Calculated properties

1. InGaZnO4 (R3m) with Pb on 11.1% of the In sites (1.4×10²¹ cm⁻³), crystal with Ga and Zn in separate layers, periodic array of neutral dopants, at the undoped r2SCAN lattice, no spin-orbit coupling: LAK on r2SCAN geometries (remark: not checked against measurements; its carriers are neither clearly free nor bound) calculated first moment of the majority-spin Pb s-derived in-gap band, measured from the VBM 1.41 eV, calculated bottom of the majority-spin lead s level in the gap above the valence band edge 1.31 eV, calculated E_top(Pb s, majority spin, in gap) − E_VBM 1.47 eV, occupation of the majority-spin Pb s level in the band gap 97 %, Pb projection of the majority-spin Pb s-like in-gap band 34 %